DFT results

At the r²SCAN level, CaHg3 (space group P63/mmc) shows an electric field gradient V_zz at Hg of 9.27 ×10²¹ V/m², a Hg-site field-gradient asymmetry parameter of 0.16, a magnitude of C_Q(Hg) of 86.8 MHz and a Hg NQR frequency ν_NQR (highest line) of 43.6 MHz.

At the r²SCAN level, Ba6PtAg (space group P-31c) shows an electric field gradient V_zz at Ba of -7.54 ×10²¹ V/m², a Ba-site field-gradient asymmetry parameter of 0.31, a magnitude of C_Q(Ba) of 43.0 MHz, a Ba NQR frequency ν_NQR (highest line) of 21.9 MHz, an electric field gradient V_zz at Pt of 0.36 ×10²¹ V/m² and a Pt-site field-gradient asymmetry parameter of 0.00.

At the r2SCAN+rVV10 level, Sr5P3 (space group C2/m) shows an E_hull of 90 meV/atom.

At the r2SCAN with HSE06 band edges level, a Gd atom occupying a Ga lattice site (Gd(Ga)) in ordered Ga0.5Al0.5P (space group P-4m2) (defect formation energy minimized over growth conditions) shows a formation energy ΔE_f with the Fermi level at the center of the bandgap of 2.30 eV.

At the r²SCAN level, Rb4RhTeCl12 (space group P4/mmm) shows a Curie point of 24 K, a spin-wave stiffness of 152 meV Å² and an exchange stiffness parameter of 0.10 pJ/m.

At the r²SCAN level, the 197Au Mössbauer spectrum of SrMg11Au (space group C2/m) shows a ΔE_Q(Au) of -0.26 mm/s, an electric field gradient V_zz at Au of -2.47 ×10²¹ V/m² and an Au-site field-gradient asymmetry parameter of 0.16.

According to HSE06 + SOC, CdAl4P4Se (space group R3m) has a n_i at 900 K of 1.2e+14 per cm³.

At the r2SCAN + SOC level, Sr3Ti2O5F4 (space group I4/mmm) shows a n_i at 900 K of 8.8e+14 per cm³.

At the r2SCAN with HSE06 band edges level, a Fe atom occupying a Nb lattice site (Fe(Nb)) in Sr2GaNbO6 (space group I4/m) (defect formation energy minimized over growth conditions) (remark: further charges may be stable) shows a defect formation energy ΔH_D,q (q = +3, E_F = E_V) of 0.03 eV, a defect formation energy ΔH_D,q (q = +2, E_F = E_V) of -0.14 eV, a defect formation energy ΔH_D,q (q = +1, E_F = E_V) of -0.12 eV, a defect formation energy ΔH_D,q (q = 0, E_F = E_V) of 0.73 eV, a defect formation energy ΔH_D,q (q = -1, E_F = E_V) of 2.86 eV and a defect formation energy ΔH_D,q (q = -2, E_F = E_V) of 5.07 eV.

At the r²SCAN level, Mg14CoMnO16 (space group Pmmm) shows a lowest magnon velocity of 0.82 km s⁻¹.

At the r²SCAN level, Sr4GeP (space group P4/mmm) shows an electric field gradient V_zz at Sr of -1.65 ×10²¹ V/m², a Sr-site field-gradient asymmetry parameter of 0.62, a magnitude of C_Q(Sr) of 12.2 MHz, a Sr NQR frequency ν_NQR (highest line) of 1.97 MHz, an electric field gradient V_zz at Ge of 0.15 ×10²¹ V/m² and a Ge-site field-gradient asymmetry parameter of 0.00.

At the r²SCAN level, CsB3O5 (space group P212121) (for T = 300 K) shows a κ_L ∥ b (within one 100 nm grain) of 1.8 W/(m K).

At the r²SCAN level, Sc6BBi2 (space group Fm-3m) shows a Curie point of 414 K.

At the r2SCAN + SOC level, Ta2Fe (space group I4/mmm) shows a magnetocrystalline anisotropy K of 0.25 MJ/m³ and a magnetic anisotropy energy (MAE) of 0.074 meV per magnetic atom.

According to r²SCAN, Bi3(TeO6)(BO3) (space group P63) has an rms displacement of Bi along c at 298 K of 0.087 Å, a √⟨u_⊥c²⟩ of Bi at 298 K of 0.081 Å, an rms displacement of B along c at 298 K of 0.087 Å, a √⟨u_⊥c²⟩ of B at 298 K of 0.081 Å, an rms displacement of Te along c at 298 K of 0.073 Å and a √⟨u_⊥c²⟩ of Te at 298 K of 0.070 Å.

At the r2SCAN with HSE06 band edges level, a F atom occupying an O lattice site (F(O)) in CuNb13O33 (space group C2/m) (Wyckoff position 4i (0.2, 0, 0.53), at the chemical potential limit that most favours the defect) (remark: further charges may be stable; By its imaginary polar vibration the perfect crystal would distort at 0 K, and these numbers are for the undistorted form) shows a defect formation energy ΔH_D,q (q = +1, E_F = E_V) of -1.13 eV and a defect formation energy ΔH_D,q (q = 0, E_F = E_V) of 0.84 eV.